| formula | symmetry | system | functional | result |
|---|---|---|---|---|
| PrIrGe | Pnma | - | r2SCAN | volume per atom 19.6 Å3/atom |
| Sc5CuSe8 | F-43m | - | PET-MAD-S 1.6 (machine-learned potential) | bulk modulus B0 63 GPa |
| Sc3S4 | P-1 | phosphorus incorporated on the sulfur sublattice (P_S) (4-fold site), 1 in 16 | HSE06 | DOS near EF (about ±0.4 eV) 0.218 states/eV per atom |
| GdV4Mn3O12 | Im-3 | - | PBEsol | DOS near EF (about ±0.4 eV) 0.777 states/eV per atom; spin polarization near the Fermi level 2.33 %; largest local spin magnetic moment μ_spin 6.909 Bohr magnetons |